Computed values

crystal, space group, case, measured, method, remark, result
gas-phase reaction Hf(CH3)2Cp2 + SiH3NHSiH3 → Hf(N(SiH3)2)(CH3)2Cp + CpH, -, second reactant: a molecular model of an imide bridge; surface modeled: silicon nitride, -, transition-state theory with Eckart tunneling on PW6B95-D3(BJ)//ωB97X-D3(BJ), not checked against measurements, log₁₀ of the second-order rate constant (cm³ molecule⁻¹ s⁻¹) in the infinite-pressure limit at 100 °C -34.0; log₁₀ of the second-order rate constant (cm³ molecule⁻¹ s⁻¹) in the infinite-pressure limit at 200 °C -30.3; log₁₀ of the second-order rate constant (cm³ molecule⁻¹ s⁻¹) in the infinite-pressure limit at 300 °C -27.8; log₁₀ of the second-order rate constant (cm³ molecule⁻¹ s⁻¹) in the infinite-pressure limit at 400 °C -26.0
elementary step Al(C2H5)2Br* → Al(C2H5)Br* + C2H5* on Al-terminated γ-phase TiAl(110), -, -, -, harmonic transition-state theory on optB88-vdW//rev-vdW-DF2, "the same calculation in rev-vdW-DF2 missed its lab check on barriers; no saddle, as the path falls straight to the products", "log10 of the forward rate coefficient in s⁻¹ at 200 °C 12.9; log10 of the forward rate coefficient in s⁻¹ at 300 °C 12.8; log10 of the forward rate coefficient in s⁻¹ at 400 °C 12.8; log10 kb (s⁻¹ per site, unit coverages) at 300 °C 11.2; log10 of the probability of reaction per surface impingement from the gas at 300 °C 0.0"
titanium carbide(110), "Fm-3m, no. 225", "bulk cleaved between atomic layers separated by 1.53 Å, 15.3 Å slab with Ti and C in each outermost layer, after relaxation in the 1×1 in-plane cell", work function 3.7 eV ((110) face), DFT-r2SCAN, -, work function 3.95 eV
RhBaGe3, "I4mm, no. 107", r²SCAN geometry, -, DFT-HSE06, -, "ρ₀λ product along a (constant mean free path approximation) 23.2 ×10⁻¹⁶ Ω m²; c-axis ρ₀λ figure of merit in the constant-mean-free-path approximation 17.4 ×10⁻¹⁶ Ω m²; ρ·λ (constant-MFP model, with ρ taken as 3/Tr σ) 20.9 ×10⁻¹⁶ Ω m²"
isolated system of one neutral iron atom and one neutral nickel atom, -, lowest-lying electronic state obtained, -, scalar-relativistic r2SCAN, -, E(HOMO) at a distance of 2 Å -2.99 eV
isolated system of one neutral vanadium atom and one neutral manganese atom, -, "lowest-lying state found, unrestricted orbitals", -, scalar-relativistic r2SCAN, "spin-contaminated, so the true ground state's may differ", twice the total spin projection (2S_z) at 1.5 Å 0.00; twice the total spin projection (2S_z) at 1.6 Å 0.00
methylated amorphous SiO2 with 2.8 × 10¹⁴ Si-CH3/cm² and 1.4 × 10¹⁴ OH/cm² (SiOCH model), -, "reaction Ru(tmm)(CO)3 → Ru(tmm)(CO)2* + CO (Ru(tmm)(CO)3 = tricarbonyl(trimethylenemethane)ruthenium) at a full inhibitor layer of (dimethylamino)dimethyl(3,3,3-trifluoropropyl)silane (bound by SiMe2(C2H4CF3)(NMe2) + H* → SiC5H10F3* + C2H7N; 0.7 per nm²), 1.45 nm² supercell, gas pressure 10 Pa", -, transition-state theory on r2SCAN+rVV10, not checked against measurements; one patch of a glass that a learned potential made; the slab may have a lower form; with estimated vibrations, Arrhenius Ea of the reaction from the adsorbed state at 250 °C 1.91 eV; log10 of the frequency factor for reaction of the adsorbed molecule in s⁻¹ at 250 °C 13.1; log10[k(250 °C)/s⁻¹] for the adsorbed precursor state reacting -5.4; log10 of the rate constant of the reverse reaction in s⁻¹ at 250 °C 12.3; Arrhenius activation energy for product desorption into the gas phase at 250 °C 0.16 eV; log10 of the pre-exponential factor for product desorption in s⁻¹ at 250 °C 14.0
"acetylacetone (enol) adsorbed on fluorinated anatase TiO2(101), with 5.2 terminal F and 5.2 bridging F per nm²", -, "not dissociated, surface concentration 0.86E14 cm-2", -, r2SCAN+rVV10, a bond of the surface opens, surface deformation energy 2.03 eV; molecular deformation energy on adsorption 0.92 eV; interaction energy of adsorbate and substrate frozen in their adsorbed geometries -3.73 eV; non-local van der Waals contribution to the adsorption energy -0.45 eV
non-crystalline Si3N4 with 4.3 surface NH2 and 4.3 surface NH per square nanometer, -, "reaction [C4H8O]* + Mo(PhEt)2 → [C4H8O]Mo(PhEt)* + PhEt (Mo(PhEt)2 = bis(ethylbenzene)molybdenum) at a full inhibitor layer of butanal (bound by butanal → C4H8O*; 0.9 per nm²), 1.16 nm² supercell, gas pressure 10 Pa", -, transition-state theory on ωB97M-V//r2SCAN+rVV10, "not checked against measurements; crowded by its periodic images; from a constrained structure, not a true saddle; its edge-sharing tetrahedra may be unusually reactive; one patch of a glass that a learned potential made; the slab has a lower form; with estimated vibrations", "log10 of the net rate per site in s⁻¹ at 150 °C, ignoring competing reactions -18.2; log10 of the net rate per site in s⁻¹ at 250 °C, ignoring competing reactions -15.0; log10 of the net rate per site in s⁻¹ at 350 °C, ignoring competing reactions -13.1"
IrF* → Ir* + F* on B-precovered Ir(211) (16.4 B/nm²), -, 1.09 nm² of surface per periodic cell, -, r2SCAN+rVV10//rev-vdW-DF2, this method puts whole depositions too far uphill; the surface itself rearranges; an adsorbed state may be short-lived, ΔE_rxn (species adsorbed separately) -1.11 eV
hexagonal La2O3, P-3m1, "vacancy of La next to interstitial H, in its lowest form at each charge", -, DFT-r2SCAN, not checked against measurements, "P_min (q = -2, EF at VBM), lowest principal value of the elastic dipole tensor Pij (P > 0 for expansion) 2.0 eV; middle eigenvalue of the elastic dipole tensor, charge state -2, EF at the valence band maximum (positive for lattice expansion) 6.3 eV; P_max(q = -2, EF = E_VBM), largest eigenvalue of the elastic dipole tensor (positive = expansion) 7.2 eV"
ligand-exchange pathway from TaI5 + Al(CH3)2Cl to TaClI4 + Al(CH3)2I in the gas phase, -, -, -, ωB97X-D3(BJ), -, reacting Ta-I bond length in reactant 1 2.61 Å; Mayer bond order (MBO) of the reactive Ta–I bond in the first reactant 1.26; atomic charge of Ta in the first reactant from Hirshfeld population analysis 0.34 e; length of the reacting Al–Cl bond in the second reactant 2.11 Å; MBO(Al–Cl) for the reacting bond in the second reactant 1.14; Hirshfeld charge at the Al center of the second reactant 0.58 e